r²SCAN gives an O atom (bonded to 1 In, 2 Ga and 1 Zn; 3.74 Å from the defect) at an O vacancy holding one H (charge -1; as H on metal; the missing O was bonded to 3 In; nearest metals In at 1.6 Å, In at 2.1 Å, In at 2.2 Å, Ga at 2.9 Å and Ga at 3.5 Å) in a-InGaZnO$_{4}$ (cooling rate 3 K/ps) (remark: not checked against measurements; a learned potential made the glass; metals trap two of the electrons, and in HSE06 such forms are almost never as stable as charge +1; without the cell's charged background, about 0.2 eV higher per unit of positive charge; with the core hole its sign may differ) an initial-state chemical shift of the O 1s binding energy from its mean in the defect-free film of 0.51 eV and an initial-state chemical shift of the O 1s XPS binding energy from the same atom's defect-free value of 0.04 eV.